Calculated properties

With HSE06 hybrid DFT, we obtain for a Hf self-interstitial in monoclinic HfO₂ (charge -1, spin 1/2, about C1 symmetry, nucleus: Hf with 7 O at 2.08 to 2.32 Å and 1 Hf at 2.61 Å, 2.61 Å from the atom with the most spin) (remark: hardly checked against measurements for such a metal; the orbital term is left out, and may be large; the isotropic part lacks core polarization) a smallest-magnitude principal value of the ¹⁷⁷Hf hyperfine tensor of -5.68 MHz, a ¹⁷⁷Hf HFC principal value Aii (second largest in magnitude) of -16.7 MHz and a principal component of A(¹⁷⁷Hf) with the largest absolute value of -22.5 MHz. Calculations on an interstitial nitrogen impurity just beneath the (110) face of molybdenum (1.8 × 10¹⁴ N atoms/cm², most stable position in the 2.15–4.3 Å depth range) with rev-vdW-DF2 (remark: this method missed its lab check on pure metals) yield a solution energy of nitrogen with respect to gaseous NH₃ less 3/2 H₂ (exothermic negative) of 1.08 eV and an E_rel with respect to N_ads of 2.08 eV. With ωB97M-V//ωB97X-D3(BJ), we obtain for the gas-phase fragmentation reaction [ZnCl(NH₂)]⁺ → [NH₂]⁺ + ZnCl (remark: not checked against measurements) an E_diss at 0 K of 5.21 eV. With HSE06 on r2SCAN geometries, we obtain for an O vacancy (charge +1; the missing O was bonded to 1 In, 1 Ga and 2 Zn; nearest metals Ga at 1.9 Å, Zn at 2.0 Å, In at 2.5 Å, Zn at 2.6 Å and Zn at 3.3 Å) in amorphous InGaZnO₄ (remark: not checked against measurements; a learned potential made the glass; it may ionize in a larger cell; this form is never the stable one in HSE06) a square root of the second central moment of the full EPR spectrum due to In, Ga and H hyperfine interactions of 57.4 mT, an rms EPR linewidth ΔB_rms (whole pattern, In, Ga and H hyperfine structure, top-contributing nucleus left out) of 33.6 mT and an unpaired-spin participation ratio relative to the cell size (about 170 atoms) of 0.056. With RPBE on r2SCAN geometries, we obtain for one impact of a neutral 6.8 eV Xe atom on bare (111) face of Pt (incident axis tilted 45° from the surface normal, two top-layer Pt atoms 1.08 and 1.87 Å off axis, slab T = 0 K, at the time step of largest force on the projectile) (remark: not checked against measurements; one trajectory, not a mean) an E_pot relative to the resting slab plus the isolated projectile of 3.74 eV. With scalar-relativistic r2SCAN, we obtain for an isolated pair of neutral N and W atoms (lowest electronic state found, classical scattering by the repulsive part of the potential, N striking W at rest, by laboratory energy) (remark: not checked against measurements) a nuclear stopping cross section per target atom at a projectile energy of 108 eV of 37.3 eV Å², a nuclear stopping cross section per target atom at a projectile energy of 323 eV of 70.4 eV Å², a nuclear stopping cross section per target atom at a projectile energy of 1076 eV of 121 eV Å² and a nuclear stopping cross section per target atom at a projectile energy of 3229 eV of 174 eV Å². With r2SCAN + a Boltzmann size-effect model, we obtain for cubic YMgCu₄ intermetallic [F-43m] (J ∥ [10-1] on (111), single crystal, Fuchs-Sondheimer-type diffuse surfaces with p = 0) (remark: not checked against measurements; its bulk resistivity comes from a calculation that missed its lab check) a line resistivity at 295 K (5 nm CD, aspect ratio 1) of 38.1 μΩ cm, a line resistivity at 295 K (10 nm CD, aspect ratio 1) of 25.6 μΩ cm and a line resistivity at 295 K (20 nm CD, aspect ratio 1) of 19.3 μΩ cm. Calculations on self-trapped holes (a peroxide at charge +2) in amorphous In-Ga-Zn oxide (In:Ga:Zn = 2:1:1) (on atoms within a few Å of an O site at the top of the valence band, originally bonded to Ga at 1.94 Å, Zn at 1.95 Å, In at 2.06 Å, Fermi level at the conduction band minimum, against the perfect film) with DD-PBE0 (remark: a learned potential made the glass; not checked against measurements, and a related check on crystals missed; one site in one model) yield a defect formation energy, q = +2 of 3.50 eV.